gas-phase dissociative electron attachment e⁻ + TeMe(vinyl) → TeMe + C2H3⁻
functional: PBE0-D3(BJ)//ωB97X-D3(BJ)
remark: not checked against measurements
reaction threshold energy from thermochemistry at 0 K: 2.10 eV

the gas-phase dissociative electron attachment e⁻ + PH2(tBu) → PH2⁻ + tBu
functional: r2SCAN-D4//ωB97X-D3(BJ)
remark: not checked against measurements
reaction threshold energy from thermochemistry at 0 K: 1.29 eV

electron-impact fragmentation of Sn(GeH3)Cl3 gas into the cation Sn(GeH3)Cl2⁺ and the atomic anion Cl⁻
functional: r2SCAN-D4//ωB97X-D3(BJ)
remark: not checked against measurements
reaction threshold energy from thermochemistry at 0 K: 7.66 eV

reaction ZrFCl2(g) + e⁻ → ZrFCl⁻(g) + Cl(g)
functional: CCSD(T)//ωB97X-D3(BJ)
remark: not checked against measurements; a ground state's spin is unsure
reaction threshold energy from thermochemistry at 0 K: 3.94 eV

gas-phase dissociative ionization e⁻ + AlMe2(NEt2) → AlMe2⁺ + NEt2 + 2 e⁻
functional: r2SCAN-D4//ωB97X-D3(BJ)
remark: not checked against measurements
reaction threshold energy from thermochemistry at 0 K: 9.98 eV

the gas-phase dissociative electron attachment e⁻ + GaCl3(NHMe2) → GaCl2(NHMe2) + Cl⁻
functional: B2GP-PLYP-D3(BJ)//ωB97X-D3(BJ)
remark: not checked against measurements
reaction threshold energy from thermochemistry at 0 K: 1.04 eV

the gas-phase ion-pair formation e⁻ + GeMeF → GeMe⁺ + F⁻ + e⁻
functional: ωB97M-V//ωB97X-D3(BJ)
remark: not checked against measurements
reaction threshold energy from thermochemistry at 0 K: 9.01 eV

gas-phase dissociative electron attachment e⁻ + Al(vinyl)Cl2 → AlCl2⁻ + C2H3
functional: CCSD(T)//ωB97X-D3(BJ)
remark: not checked against measurements
reaction threshold energy from thermochemistry at 0 K: 1.60 eV

CS + O⁺ + 2e⁻ channel in the electron ionization of gas-phase COS
functional: PBE0-D3(BJ)//ωB97X-D3(BJ)
remark: not checked against measurements
reaction threshold energy from thermochemistry at 0 K: 21.04 eV

dissociative electron ionisation of an isolated Si(GeH3)F3 molecule into SiF3⁺, neutral GeH3 and 2 outgoing electrons
functional: CCSD(T)//ωB97X-D3(BJ)
remark: not checked against measurements
reaction threshold energy from thermochemistry at 0 K: 12.50 eV

the gas-phase ion-pair formation e⁻ + Ti(OiPr)4 → Ti(OiPr)3⁺ + OiPr⁻ + e⁻
functional: r2SCAN-D4//ωB97X-D3(BJ)
remark: not checked against measurements
reaction threshold energy from thermochemistry at 0 K: 8.59 eV

dissociative electron attachment to gas-phase InCl(OH)2 yielding Cl⁻ and In(OH)2
functional: PBE0-D3(BJ)//ωB97X-D3(BJ)
remark: not checked against measurements
reaction threshold energy from thermochemistry at 0 K: 0.17 eV

gas-phase electron-impact dissociative ionization e + MoF2Cl → MoFCl⁺ + F + 2e
functional: ωB97M-V//ωB97X-D3(BJ)
remark: not checked against measurements
reaction threshold energy from thermochemistry at 0 K: 14.08 eV

the gas-phase dissociative ionization e⁻ + AlH2(tBu) → AlH(tBu)⁺ + H + 2 e⁻
functional: ωB97M-V//ωB97X-D3(BJ)
remark: not checked against measurements
reaction threshold energy from thermochemistry at 0 K: 9.88 eV

gas-phase reaction e + MoO → O⁺ + Mo + 2e
functional: ωB97M-V//ωB97X-D3(BJ)
remark: not checked against measurements
reaction threshold energy from thermochemistry at 0 K: 18.95 eV

reaction CHFBrI(g) + e⁻ → CHFI⁻(g) + Br(g)
functional: ωB97M-V//ωB97X-D3(BJ)
remark: not checked against measurements
reaction threshold energy from thermochemistry at 0 K: 1.12 eV